Simulation summary

Q: What does HSE06 give for GaSbAl4N2P4 (Cm)?
A: The calculated bandgap is 1.1 eV.

Task: estimate the HSE06 result for BaCaAg4Ge2S8 (P222).
Answer: crystallographic density D_x 4.587 g/cc, mean nearest-neighbour (NN) spacing 2.407 angstrom, unit-cell parameter a 6.799 angstrom, b lattice parameter 6.981 angstrom, c 7.708 angstrom and avg. NN distance at the Ba site (8 neighbors) 3.315 angstrom

Q: What does LDA give for SrHOBr (P63mc) (remark: doubtful: it includes the strain energy of another functional's geometry)?
A: The formation enthalpy is -2.3 eV per atom.

Q: What does r2SCAN give for CaPdBN (P4/nmm) (+1% biaxial strain in the (110) plane) (remark: doubtful)?
A: The E_strained − E_unstrained is 2.323 meV atom⁻¹.

Measurements on unstrained PuRh3 (AuCu3 type, Pm-3m) find a band gap of 0 eV (metallic, no gap).
Task: estimate the HSE06 result for the Pu-Rh compound PuRh3 (Pm-3m) (+1% biaxial strain in the (110) plane).
Answer: calculated bandgap 0.0 eV

Q: What does PET-OMAD-S (machine-learned potential) give for BeHg3S4 (beryllium mercury sulfide) (R3m)?
A: The formation enthalpy is -0.3 eV per atom.

Task: estimate the r2SCAN result for La2P (lanthanum phosphide) (I4/mmm).
Answer: crystallographic density D_x 6.236 g/cc, mean nearest-neighbour (NN) spacing 3.107 angstrom, unit-cell parameter a 4.392 angstrom, c 17.05 angstrom and avg. NN distance at the P site (9 neighbors) 3.189 angstrom

Q: What does PBEsol give for MnSiN2 (P63/mmc) (on the lattice of MnCN2) (remark: doubtful)?
A: The spin polarization ratio near the Fermi energy is -28.84 %.